Simulation summary

When a free-standing (001) slab of polar orthorhombic (Pca21) HfO2 with 6 cation layers (polar axis c, 1×2 cell, with 2 × (OH⁻ added on the positive face and H⁺ added on the negative face), doped with 1 Ti for Hf per 52 Å² cell, dopants in the middle layers) is calculated with PBEsol on r2SCAN+rVV10 geometries (remark: not checked against measurements), the ΔE_sol (host + rutile TiO2 → doped host + monoclinic HfO2) is 0.197 eV per Ti.